Simulation summary

According to WC, BaAg<sub>2</sub>SiO<sub>3</sub>Se (#35) (remark: doubtful: the gap is so narrow that the bands may be inverted) has a reciprocal of the direction-averaged inverse hole effective mass of 1.192 m₀.
At the r2SCAN level, LuBiO<sub>4</sub> (#13) (remark: doubtful) shows a reciprocal of the direction-averaged inverse hole effective mass of 1.209 m₀.
At the LDA level, BeCd<sub>5</sub>Te<sub>6</sub> (#156) (+2.4% biaxial strain in the (11-20) plane) shows a reciprocal of the direction-averaged inverse hole effective mass of 0.144 m₀.
According to r2SCAN, LiLuNiPb (#216) (+0.5% biaxial strain in the (001) plane) has a reciprocal of the direction-averaged inverse hole effective mass of 0.216 m₀, a ΔE vs. the undeformed cell of 0.417 meV per atom and a mean in-plane normal stress in the tension-positive convention of 0.766 GPa.
At the PBEsol level, Rb2CaMgSb2 (P-4m2) (-0.5% uniaxial strain along [001]) (remark: doubtful) shows a reciprocal of the direction-averaged inverse hole effective mass of 0.818 m₀.
At the PBEsol level, Cd<sub>2</sub>Zn<sub>2</sub>Hg<sub>2</sub>S<sub>3</sub>Se<sub>3</sub> (#1) (P1 order with 75% unlike pairs) shows a reciprocal of the direction-averaged inverse hole effective mass of 0.137 m₀ and an energy relative to the Cm ordering of -12.24 meV per atom.
According to r2SCAN+rVV10, Ge<sub>2</sub>H<sub>12</sub>B<sub>2</sub>N<sub>2</sub> (#14) (at 3 GPa) has a reciprocal of the direction-averaged inverse hole effective mass of 1.340 m₀.
At the r2SCAN level, MgCd<sub>2</sub>Hg<sub>2</sub>S<sub>5</sub> (#160) (at 8 GPa) shows a reciprocal of the direction-averaged inverse hole effective mass of 0.322 m₀.
According to r2SCAN+D3(BJ), thiourea (CH<sub>4</sub>N<sub>2</sub>S) phase VI (at 4 GPa) has a reciprocal of the direction-averaged inverse hole effective mass of 1.537 m₀.
According to HSE06, CsInAs (#12) (remark: doubtful) has a reciprocal of the direction-averaged inverse hole effective mass of 1.568 m₀.
According to r2SCAN, InSc<sub>2</sub>Al<sub>4</sub>N<sub>7</sub> (#160) (-2% biaxial strain in the (0001) plane) has a reciprocal of the direction-averaged inverse hole effective mass of 0.761 m₀, a ΔE vs. the undeformed cell of 12.22 meV per atom and a mean in-plane normal stress in the tension-positive convention of -7.990 GPa.
At the r2SCAN level, K<sub>2</sub>SnHfSe<sub>4</sub> (#74) shows a reciprocal of the direction-averaged inverse hole effective mass of 0.283 m₀ and an E − E(P2/m order, 46% unlike pairs) of 16.83 meV per atom.
According to rVV10, ZnAs<sub>2</sub>Te (#160) has a reciprocal of the direction-averaged inverse hole effective mass of 0.223 m₀.
According to PBEsol, In<sub>3</sub>ScO<sub>6</sub> (#148) (+5.4% shear strain between [11-20] and [0001]) (remark: doubtful) has a reciprocal of the direction-averaged inverse hole effective mass of 2.225 m₀.
According to AM05, BeZnTe<sub>2</sub> (#6) (Pm order with 58% unlike pairs) has a reciprocal of the direction-averaged inverse hole effective mass of 0.349 m₀.
At the r2SCAN level, CdZn<sub>5</sub>S<sub>6</sub> (#146) (+4.5% uniaxial strain along [11-20], other dimensions held) shows a reciprocal of the direction-averaged inverse hole effective mass of 0.486 m₀, a ΔE vs. the undeformed cell of 14.08 meV per atom and a stress along the uniaxial loading direction (positive for tension) of 4.951 GPa.